Calculated properties

1. M-phase (P21/c) HfO2 (-111) film with 6 layers of metal ions and vacuum on both sides, 2×1 cell, bare, doped with 2 Y for Hf and 1 O vacancy per 87 Å² cell, dopants in the second cation layer: r2SCAN+rVV10 (remark: not checked against measurements; includes a move of the O vacancy to the surface; the k-mesh can miss a band edge) ionisation energy (face near the dopants) 6.50 eV, ionisation energy (far face) 6.84 eV, electron affinity (face near the dopants) 2.29 eV, electron affinity (far face) 2.63 eV, theoretical band gap (counting any surface states) 4.22 eV
2. gaseous SnBr4, name: tin tetrabromide: binary-encounter-Bethe (BEB) theory on G0W0 levels//ωB97X-D3(BJ) (remark: not checked against measurements) total electron-impact ionization cross section at 12 eV 0.625 Å², total electron-impact ionization cross section at 15 eV 4.15 Å², total electron-impact ionization cross section at 20 eV 9.53 Å², total electron-impact ionization cross section at 30 eV 15.8 Å², total electron-impact ionization cross section at 50 eV 19.9 Å², total electron-impact ionization cross section at 70 eV 20.0 Å²
3. lanthanum disilicide (#141), randomly distributed Si vacancies, 6.2 per 100 lattice sites, or 9% of the Si sites: PBEsol (remark: from only one cell) density of states at the Fermi level 0.46 states/(eV atom)
4. Hf0.5Zr0.5O2 with the monoclinic P21/c structure, Ba acceptors on 6.25% of the cation sublattice, O-site vacancies (3.12%) providing charge compensation, clamped to the polar phase's (001) plane at 0% biaxial strain, in its own lowest orientation, one quasi-random Hf15Zr15Ba2O62 cell: r2SCAN (remark: not checked against measurements) shortest edge of the pseudocubic cell 5.051 Å, middle edge of the pseudocubic cell 5.313 Å, longest edge of the pseudocubic cell 5.313 Å
5. H-terminated Si(001)-(2×1) except at the reaction site, reaction Al(CH3)3(g) → Al(CH3)2* + CH3* (dissociative adsorption) at neighbouring atoms of two dimers in one row (bare Si and bare Si), 2.36 nm² cell: RPBE//r2SCAN+rVV10 (remark: not checked against measurements) reaction energy (from the separated reactants to the product) -2.00 eV
6. zinc-blende indium monophosphide, defect pair of a substitutional nitrogen impurity at the phosphorus site and a phosphorus vacancy (N_{P}–V_{P}), charge +1, C1 symmetry: HSE06 at r2SCAN's lattice (remark: the structure may be metastable in r2SCAN) bond length N-In (the shortest at the defect, 64-site cell, one k-point) 2.157 Å
7. bixbyite indium sesquioxide (#206), defect pair of a substitutional aluminum impurity at the indium site and a substitutional hafnium impurity at the indium site (Al_{In}–Hf_{In}), charge +1, on the In site with 6 O at 2.18 Å and the In site with 6 O at 2.13 to 2.23 Å: r2SCAN Bader charge of O (one atom 3.0 Å from the defect's centre, the lower in value of 2 sorts there) -1.38 e, Bader charge of O (one atom 3.0 Å from the defect's centre, the higher in value of 2 sorts there) -1.32 e, Bader charge of O (one atom 3.6 Å from the defect's centre) -1.28 e, Bader charge of O (mean over 2 atoms 3.7 Å from the defect's centre) -1.29 e, Bader charge of In (one atom 3.8 Å from the defect's centre) 1.92 e, Bader charge of O (one atom 3.8 Å from the defect's centre, the lower in value of 2 sorts there) -1.38 e
8. antipolar orthorhombic (Pbca) Hf0.5Zr0.5O2 with Zn on 3.12% of the cation sites and compensating vacancies on 1.56% of the O sites, clamped to the polar phase's (001) plane at 0% biaxial strain, in its own lowest orientation, one quasi-random Zr16Hf15ZnO63 cell: r2SCAN+rVV10 (remark: not checked against measurements) energy relative to the polar Pca21 film -10.8 meV per formula unit
9. the fourth transition state in the aqueous cleavage of the W-O bond of WO2(OH)-OWO2OH (a cluster model of WO3) by HF2⁻, 4 further explicit waters, etchant at 1 mol/L, a path on which the metal first binds the new group; at this point: W-O breaks: ωB97M-V/SMD//B3LYP-D4 W-O Wiberg bond order (bond to the leaving group) 0.03, intrinsic atomic orbital charge on the central W 2.17 e, intrinsic atomic orbital charge on the leaving O -0.85 e
10. reaction of [Hg(C3H4N2)(H2O)5]²⁺ with C3H4N2 in water to give [Hg(C3H4N2)2(H2O)2]²⁺ and 3 H2O, ligand, in any protonation state: imidazole: ωB97M-V/C-PCM//B3LYP-D4 with no outer waters (remark: the same calculation in ωB97M-V/SMD missed its lab check) log10 of the binding constant at 25 °C 8.9
11. bare monoclinic WO3(001), band of the Mo-O stretch of O bonded to Mo (one mode per cell) at the reacting site after the step MoO2Cl2 → MoO2Cl* + Cl*, 1.1 nm² cell: r2SCAN+rVV10 (remark: not checked against measurements; the product may have lower forms) infrared intensity (per cell, field normal to the surface) 2.0 km/mol
12. α-cristobalite SiO2(101) surface with a coverage of 4.9 Cl/nm², etch step (*O)3SiCl + HF(g) → (*O)2SiClF + *OH (HF breaking the Si-O back bond), 1.63 nm² cell: r2SCAN+rVV10 (remark: not checked against measurements) adsorption energy before reaction (negative if bound) -0.29 eV, reaction energy (from the separated reactants to the product) 0.48 eV, reaction energy (from the separated reactants to the product, at the best site found) -0.40 eV
13. rutile germanium oxide, palladium hopping between interstitial positions, path: the lowest for long-range travel along one line, charge +2: PBEsol (remark: not checked against measurements) lowest principal value of the saddle's elastic dipole less the ground state's orientation average (positive if it expands the crystal) -2.9 eV, middle principal value of the saddle's elastic dipole less the ground state's orientation average (positive if it expands the crystal) 0.4 eV, highest principal value of the saddle's elastic dipole less the ground state's orientation average (positive if it expands the crystal) 0.4 eV
14. rock-salt magnesium monoxide, substitutional zinc impurity at the magnesium site (Zn_{Mg}), neutral: PBEsol (partly with r2SCAN force constants) + T-matrix (remark: not checked against measurements) lowest resonant phonon-scattering frequency (sharp or broad, from the scattering phase shifts) 4.9 THz
15. bare Ir(111), ordered monolayer of the phosphonic acid C7H9O3P (R-PO(OH)2 → RPO3H* + ½ H2, R = benzyl), 5.24 molecules per nm², 2 per cell: r2SCAN+rVV10 on rev-vdW-DF2 geometries (remark: this kind of calculation missed its lab check; such changes were mostly too negative) change in work function on coating -2.26 eV
16. niobium(IV) carbide (#225), O at a vacancy trap on the Nb sublattice: PBEsol on rescaled r2SCAN geometries (remark: not checked against measurements) log10 of the vacancies per host atom needed to trap half of the O (100 °C) -56.3, log10 of the vacancies per host atom needed to trap half of the O (400 °C) -31.3, log10 of the vacancies per host atom needed to trap half of the O (800 °C) -19.7
17. polar orthorhombic (Pca21) HfO2 with Sc on 12.5% of the cation sites and Mo on 6.25% of the cation sites, stress-free, one quasi-random Hf26Sc4Mo2O64 cell, uniform polarization reversal with the polar and spacer layers swapping roles: r2SCAN+rVV10 (remark: another path to the same state is lower) volume per cation site (at the transition state) 35.00 Å³, theoretical band gap (at the transition state) 2.46 eV
18. Zn_6/NiAl(110) (clean surface), lowest form found, unreacted with the surface: RPBE (remark: the same calculation in r2SCAN+rVV10 missed its lab check; a larger cell may hold a lower, longer shape) binding energy per atom against isolated adatoms (positive if bound) 0.12 eV, energy to detach one atom as an isolated adatom 0.06 eV, energy per atom relative to the bulk metal -0.05 eV, binding energy per atom against free atoms (positive if bound) 0.79 eV, energy to split into adsorbed clusters of 4 and 2 atoms 0.40 eV, energy to split into adsorbed clusters of 3 and 3 atoms 0.31 eV
19. wurtzite gallium mononitride (#186), defect pair of a substitutional scandium impurity at the gallium site and a nitrogen interstitial (Sc_{Ga}–N_{i}), charge -1, C1 symmetry, local vibrational mode: the highest of 5, an asymmetric N-N-Ga stretch: HSE06 at r2SCAN's lattice (remark: the structure may be metastable in r2SCAN) harmonic wavenumber 1146 cm-1
20. gas-phase oxidative addition Rh(hfac)(CO) + SiH2Cl2 → Rh(SiH2Cl)(hfac)Cl(CO), hfac: hexafluoroacetylacetonate: PBE0-D3(BJ)//ωB97X-D3(BJ) (remark: the same calculation in ωB97M-V missed its lab check on transition metals' reaction enthalpies) reaction enthalpy at 298 K -113.2 kJ/mol
21. aqueous [Y(H2PO4)2(H2O)6]⁺, square antiprismatic, singlet, ligand bound by 2 phosphoryl O, protonated at phosphoryl O ×4; ligand, in any protonation state: phosphate: B3LYP-D4/C-PCM with no outer waters highest harmonic wavenumber 3840 cm-1
22. β-Si3N4(0001) slab covered with 6.0 F/nm² and 6.0 NH/nm², etch step (*N)2(*NH)SiF + HF(g) + NH3(g) → (*N)(*NH)SiF2 + *NH + NH3(g) (HF breaking the Si-N back bond (to *N), with NH3 as the proton's relay), 1.50 nm² cell: HSE06-D3(BJ)//r2SCAN+rVV10 (remark: r2SCAN+rVV10 missed its lab check on barriers) activation barrier (from the adsorbed state) 1.31 eV, transition-state energy (relative to the separated reactants) 0.18 eV
23. V_O in amorphous In-Ga-Zn-O (In:Ga:Zn = 1:1:2 at. ratio), mean over 4 sites with 2 In + 2 Zn around the O site: HSE06 (remark: a learned potential made the glass; not checked against measurements) lowest single-hop barrier (charge +2, the vacancy moves) 0.55 eV
24. H at the coincidence interface of Cu(111) with two sheets of 2H-MoS2, one solute atom per 1.04 nm², matched at 19:12 surface cells, rotated by 6.6°, MoS2 strained by -0.2% and -0.2%: RPBE+D4 (remark: the same calculation in r2SCAN missed its lab check; an idealized interface, with no sites tried inside the MoS2) Rice-Wang change in the work of separation per solute atom (negative if embrittling) (solute on the Cu fracture surface) -0.73 eV
25. vanadium trialuminide (#139), cleavage along the (101) plane, D022 structure, cut between atomic planes 0.85 Å apart, with Al outermost on both sides: RPBE on rescaled r2SCAN geometries (remark: not checked against measurements; may be of another magnetic state) relaxed work of separation (both faces together, in the 1×1 cell) 3.74 J/m², rigid work of separation (both faces together, unrelaxed) 3.79 J/m², peak traction (in rigid separation, estimated at r2SCAN's peak opening) 23.3 GPa
26. pristine Mo(110), one impact of a neutral 25 eV Ne atom, incident along the normal, on a line that passes 0.87 Å from Mo at the top and 0.84 Å from Mo 2.1 Å below the top, slab at 0 K, depths below the host's highest atom, negative above it: r2SCAN molecular dynamics (remark: one trajectory, not a mean) kinetic energy of the slab (at 33.5 fs) 7.58 eV, kinetic energy of the slab (at 45.8 fs) 5.57 eV, kinetic energy of the slab (at 51.4 fs) 5.08 eV, kinetic energy of the slab (at 57 fs) 5.24 eV, kinetic energy of the slab (at 68.1 fs) 4.88 eV, kinetic energy of the slab (at 112.5 fs) 2.82 eV
27. clean nickel (111) surface, ordered monolayer of the phosphonic acid C8H19O3P (R-PO(OH)2 → RPO3H* + ½ H2, R = octyl), 3.85 molecules per nm², 1 per cell: rev-vdW-DF2 (remark: not checked against measurements; uncertain by about 0.2 μB) change in the ferromagnetic slab's spin moment on coating 0.2 μB per molecule
28. amorphous indium gallium oxide with an atomic In:Ga ratio of 2:1, In atom (neighbours O at 2.09, 2.15, 2.16, 2.23 and 2.27 Å; nearest metal Ga at 3.12 Å; 3.55 Å from the defect) at an O vacancy (charge +2; the missing O was bonded to 2 In and 1 Ga; nearest metals Ga at 2.0 Å, In at 2.2 Å, In at 2.6 Å, In at 3.0 Å and Ga at 3.4 Å): HSE06 on r2SCAN geometries (remark: such values missed their lab check, which had only other elements; a learned potential made the glass) quadrupole coupling C_Q of ¹¹⁵In -236 MHz, field-gradient asymmetry η 0.66
29. amorphous indium gallium oxide with an atomic In:Ga ratio of 1:1, O atom (bonded to 2 In and 1 Ga; 3.37 Å from the defect) at interstitial H (charge +1; as a hydroxyl; nearest metals Ga at 2.4 Å, Ga at 2.4 Å, In at 2.8 Å, In at 2.9 Å and Ga at 3.0 Å): r2SCAN (remark: such values missed their lab check; a learned potential made the glass; includes a lasting rearrangement of the glass) quadrupole coupling C_Q of ¹⁷O 4.25 MHz, field-gradient asymmetry η 0.08
30. amorphous Ga-Zn oxide (Ga:Zn = 5:1), Ga atom (bonded to 4 O at 1.83 to 1.88 Å), defect-free, quenched sample 3: r2SCAN with semicore states (remark: such values missed their lab check; a learned potential made the glass) quadrupole coupling C_Q of ⁷¹Ga 12.7 MHz
31. metallic silver (#225), As replacing Ag at the coherent twin interface with (111) twin plane: r2SCAN (VASP) (remark: not checked against measurements) segregation energy (on the site nearest the fault plane, negative if bound) -0.023 eV
32. the aqueous cleavage of the In-P bond of In(OH)2(H2O)-PH2 (a cluster model of InP) by HF, 1 further explicit water, etchant at 1 mol/L, a path on which the metal first binds the new group: B3LYP-D4/C-PCM (remark: this method missed its lab check; the metal has fewer neighbors than in many solids, so may react far more easily than its film; the metal may hold too few waters; ωB97M-V's barriers on metals are below measured ones) Gibbs energy rise at 25 °C (between the two points that set ωB97M-V's barrier) 94.7 kJ/mol